Calculated properties

With HSE06, we obtain for LaYbSe2S [Cmc21] (remark: doubtful: it includes the strain energy of another functional's geometry) an enthalpy of mixing ΔH_mix from the Cmcm end members LaYbS₃ and LaYbSe₃ of 24.32 meV atom⁻¹.